Li2O7Si3 (001) surface in Pbcm, #57
functional: band alignment in G0W0 (on r²SCAN's bands)
ionisation energy by G0W0 at the most stable face: 9.10 eV
electron affinity by G0W0 at the most stable face: 0.01 eV